First-principles data

crystal	theory	remark	ρ [g/cc]
amorphous Co69B16Fe15	r²SCAN	a learned potential made the glass	8.27